Calculated properties

With RPBE//rev-vdW-DF2, we obtain for the surface reaction CH3OH_ads → CH3O_ads + H_ads on Mo(110) with 7.1 × 10¹⁴ cm⁻² of preadsorbed CO (1.12 nm² surface supercell) (remark: not checked against measurements) a Δ_rE for separately adsorbed species of -0.84 eV.

With r2SCAN+rVV10, we obtain for a shorted capacitor of tetragonal (P4mm) PbZr0.5Ti0.5O3 (001) between O-ended IrO2(101) electrodes (11 cation planes thick, ending in (Zr,Ti)O2, ordered alloy, rutile IrO2 strained to fit the film, abrupt single-domain model) (remark: this method missed its lab check; the electrode is strained by up to 5.9%; an electrode reconstructed; includes any change in the interface's bonding) a change in electron barrier height on polarisation reversal (pointing away from the electrode minus towards it) of 1.15 eV and an effective electrode screening length (λ_eff) of 0.088 Å.

Calculations on a single zirconium adatom at the B-type step edge, with its triangular microfacet, on ruthenium (0001) with PBEsol yield a shortest distance to an Ru atom at the bottom of the step of 2.56 Å, an atoms-in-molecules (Bader) charge at the step foot of 1.21 e and a magnitude of the Hirshfeld-partitioned spin moment at the step foot of 0.00 μ_B.

Calculations on S on O's site in bixbyite In2O3 (space group Ia-3) (charge 0, C1 symmetry) with PBEsol at r2SCAN's lattice yield an average distance between the defect S atom and 3 neighboring In atoms of 2.400 Å.

Calculations on a Ga atom (bonded to 4 O at 1.80 to 1.89 Å) (the lower in coupling of 2 such) in amorphous InGaZnO_x (In/Ga/Zn molar ratio 1/2/1) (pristine structure from quench run 5) with r²SCAN (remark: such values missed their lab check; a learned potential made the glass) yield a C_Q (e²qQ/h) of ⁷¹Ga of 17.6 MHz and an asymmetry parameter η of the electric field gradient tensor of 0.57.

With r²SCAN, we obtain for an O atom (bonded to 4 In; 3.82 Å from the defect) at interstitial H (charge +1; as a hydroxyl; nearest metals Zn at 2.4 Å, In at 2.6 Å, In at 2.7 Å, In at 2.7 Å and Zn at 3.0 Å) in amorphous oxide of In and Zn in the atomic ratio 2:1 (remark: such values missed their lab check; a learned potential made the glass; includes a lasting rearrangement of the glass; the sign means little, as η is near 1) a ¹⁷O C_Q of -1.46 MHz and an asymmetry parameter η of the electric field gradient tensor of 0.99.

With TASK, we obtain for Mg_Hf defect near the interface between amorphous HfO2 and the amorphous InGaZn4O7 beneath it (0.7 Å from interface 1 in a-HfO2, coordinated by 5 O) (remark: one site in one model; involves a charge at which the stack's own anions bond to each other; not converged with the cell's size; the same calculation in HSE06 missed its lab check) an ε(+2/0) − E_VBM, a-InGaZn4O7 of 0.33 eV and an ε(0/-2) − E_VBM, a-InGaZn4O7 of 0.68 eV.

Calculations on Er on the Te site in paratellurite (tellurium dioxide) with HSE06 yield a d_min(Er–O), q = +3 of 2.21 Å, an erbium displacement from the lattice site in the +3 charge state of 1.01 Å, a d_min(Er–O), q = +2 of 2.24 Å, an erbium displacement from the lattice site in the +2 charge state of 0.92 Å, a d_min(Er–O), q = +1 of 2.20 Å and an erbium displacement from the lattice site in the +1 charge state of 0.64 Å.

Calculations on a Cl atom (bonded to Cl, and to Al of the surface) of intact adsorbed Cl2 on clean AlN(10-10) surface (θ = 1.08 nm⁻²) with PBEsol ΔSCF on r2SCAN+rVV10 geometries (remark: its lab check passed, but had no case like this; at best metastable, as a reacted form is lower; less sure, as electrons probably drifted into a level that the hole pulls down) yield an E_B(Cl 2p3/2) (adsorbate-free surface E_vac = 0, calibrated to one experimental line) of 204.93 eV.

Calculations on a suspended (111)-oriented film, 1.24 nm in thickness, of TiSi2 (space group Fddd, No. 70) (a the shortest and c the longest lattice parameter, 20-atomic-layer film, Si-terminated top and bottom by a cut 0.28 Å above the next Si layer, O coverage of 4.4 atoms/nm² as an ordered layer on the top face, temperature 300 K, transport direction [10-1]) with RPBE on rescaled r2SCAN geometries (remark: not checked against measurements; partly reconstructed from the ideal cut) yield a ballistic conductance per unit width G/W of 5.74 G₀/nm, a ballistic electrical conductance divided by cross-section area of 0.355 ×10¹⁵ S/m², a ballistic conductance per unit area normalised by its bulk value of 0.617 and a bulk-normalized conductivity (CRTA, same τ as bulk) of 0.317.

Calculations on the gas-phase dissociative ionization e⁻ + MgCl(OSiMe3) → MgCl + OSiMe3⁺ (rearranged) + 2 e⁻ with CCSD(T)//ωB97X-D3(BJ) (remark: not checked against measurements) yield a thermodynamic threshold (T = 0 K) of 11.12 eV.

With r2SCAN + T-matrix and Boltzmann transport, we obtain for a substitutional Er dopant in diamond-cubic Ge (space group Fd-3m) (q = +1, Er relaxed off-site, no electron–phonon scattering, defect density 1e20 cm⁻³, T = 300 K, relaxation time approximation) (remark: this method missed its lab check on dopants that give free carriers; rough, as its electronic state depends on the k-points; sensitive to a small gap between the defect's levels; its structure depends on the supercell's size) a phonon frequency at 50% cumulative lattice thermal conductivity of 0.85 THz and a phonon mean free path (MFP) at which cumulative κ reaches 50% of the total of 570 nm.